NaYZn₁₇ (R3m) was studied in r2SCAN, where its heat of formation equals -0.17 eV atom⁻¹.
Within r2SCAN+D4, HfNCl (R-3m) is found to have an incompressibility of 51 GPa.
Within band alignment in G0W0 (on r2SCAN's bands), HgIn₂O₄(100) surface (Fd-3m) is found to have a G₀W₀ ionization energy (IE) of the lowest-energy facet of 7.25 eV and a G0W0 electron affinity of 5.51 eV.
A neutral mercury monovacancy in HgGeSb₂ (I-42d) (in the mercury-rich limit) was studied in r2SCAN+rVV10, where its E_form equals 0.67 eV.
LiHf₃N₄ (Pm-3m) was studied in r2SCAN, where its crystallographic density D_x equals 11.26 g cm⁻³, its formation energy with respect to competing phases equals 41 meV per atom, its cohesive energy equals 6.76 eV atom⁻¹ and its N(E_F) equals 0.11 per eV per atom.
A nitrogen interstitial defect in Li₅Sr₂Pd₅ (Pmmm) was studied in r2SCAN, where its E_bind (single N interstitial) equals 0.47 eV, its V(host + one N atom) − V(host) equals 7.1 Å³ and its change in total magnetic moment of the cell on adding one N atom equals 0.00 μ_B.
Cu₂CdSnTe₄ (I-42m) was studied in HSE06, where its theoretical min. direct gap equals 0.69 eV and its bandgap calculated with spin–orbit coupling (SOC) equals 0.45 eV.
CdZn2Te2Se (Cmc21) was studied in r2SCAN+rVV10, where its crystallographic density D_x equals 5.68 g cm⁻³, its formation energy with respect to competing phases equals 24 meV per atom and its cohesive energy equals 2.65 eV atom⁻¹.
Within r2SCAN+D4, Ta₂Mo₂O₁₁ (R-3m) is found to have a crystallographic density D_x of 5.23 g cm⁻³ and a formation energy with respect to competing phases of 1 meV per atom.
Within r2SCAN, FePtSb₄ (P2/m) is found to have a crystallographic density D_x of 9.15 g cm⁻³, a formation energy with respect to competing phases of 52 meV per atom, a cohesive energy of 3.64 eV atom⁻¹ and a N(E_F) of 0.23 per eV per atom.
MgGa2SiN4 (I-42m) was studied in the study of doping limits (r2SCAN, against HSE06's band edges), where its depth of the n-type pinning level below the bottom of the conduction band equals 0.40 eV and its E_F − E_V at the p-type doping limit equals 1.71 eV.
Within r2SCAN, Ba2Pd3P3 (Immm) is found to have a crystallographic density D_x of 6.86 g cm⁻³, a formation energy with respect to competing phases of 35 meV per atom, a cohesive energy of 4.26 eV atom⁻¹ and a N(E_F) of 0.32 per eV per atom.
GdFe₄Al₈ (I4/mmm) was studied in r2SCAN, where its shear elastic modulus equals 89 GPa and its elastic modulus equals 214 GPa.
Within r2SCAN+rVV10, CuCd₂GaSe₄(102) surface (I-42m) is found to have an E_vac − E_VBM of 5.26 eV.
MoRu₆In₅ (Cmmm) was studied in r2SCAN, where its crystallographic density D_x equals 10.97 g cm⁻³, its formation energy with respect to competing phases equals 134 meV per atom, its cohesive energy equals 4.64 eV atom⁻¹ and its N(E_F) equals 0.48 per eV per atom.
Within r2SCAN, Sr₃Ni₄Cu₂P₆(130) surface (Immm) (treated as non-magnetic) is found to have a work function of 3.73 eV.
Within r2SCAN+rVV10, Rb6HgSe4 (P63mc) is found to have a heat of formation of -1.18 eV atom⁻¹.
BaW₃₁ (Fm-3m) was studied in PBEsol, where its crystallographic density D_x equals 19.01 g cm⁻³, its formation energy with respect to competing phases equals 205 meV per atom and its N(E_F) equals 0.41 per eV per atom.
TcCo₅Al₂ (I4/mmm) was studied in r2SCAN, where its crystal elongation from the Wulff construction equals 1.015, its particle flatness (Wulff model) equals 1, its Wulff-averaged surface energy equals 2.38 J/m2, its formation energy E_f of 5 nm NPs equals 0.044 eV atom⁻¹ and its particle sphericity from the Wulff construction equals 0.95.
ZnPo(110) surface (F-43m) was studied in the study of adsorption in HSE06+D4 (starting from r2SCAN's structures), where its ΔE_O* (HSE06+D4) equals 2.05 eV, its ΔE_S* (HSE06+D4) equals 0.34 eV and its HSE06-D4 adsorption energy of O relative to that of S equals 1.708 eV.
Within r2SCAN+rVV10, AcTiO₃ (Pm-3m) is found to have a crystallographic density D_x of 8.49 g cm⁻³, a formation energy with respect to competing phases of -28 meV per atom, a cohesive energy of 7.04 eV atom⁻¹ and a N(E_F) of 0.35 per eV per atom.
Within r2SCAN, CaY₅Ag₆ (Cmmm) is found to have a magnetization M of 0.00 μ_B/atom.
Within r2SCAN, Mg₂Sc₃CrS₈ (R-3m) is found to have a volume per atom of 20.9 Å3/atom.
RbFeTi₃O₈ (Cm) was studied in r2SCAN+U, where its incompressibility equals 144 GPa.
Within r2SCAN+rVV10, cubic Na3SbSe4 (I-43m) is found to have a heat of formation of -0.88 eV atom⁻¹.
Within r2SCAN+rVV10, NbGa₁₅Bi₈P₈ (C2) is found to have a heat of formation of -0.15 eV atom⁻¹.
FeIr₄(231) surface (I4/m) was studied in r2SCAN, where its surface energy per unit area equals 2.72 J/m2.
Within r2SCAN, Pt₃Te₂(110) surface (Cmcm) (remark: perhaps lowered by a distortion) is found to have a surface energy per unit area of 0.19 J/m2.
LaBi (Fm-3m) was studied in r2SCAN+rVV10, where its theoretical VBM–CBM gap equals 0.00 eV. When it is measured, the band gap is 0 eV (NaCl type, a metal, no gap).
Within r2SCAN, MgHg₂Te₃(33-1) surface (Cc) is found to have a surface energy per unit area of 0.22 J/m2.
Within r2SCAN, Fe₇Ni (Im-3m) is found to have a heat of formation of -0.05 eV atom⁻¹.
Within r2SCAN, Bi₂MoO₆ (Pca2₁) is found to have a magnetization M of 0.00 μ_B/atom.